Computed values

Compound  Case  Functional  Remark  Segregation energy at the most stable site, relative to the most stable site in bulk Cu (negative = bound) [eV]
tantalum-containing Σ = 3 (111)[1-10] symmetrical tilt (coherent twin) boundary in face-centred cubic Cu  1.51 solute atoms per nm²  RPBE  the same calculation in r2SCAN missed its lab check; the solute's site lies off the boundary plane  -0.02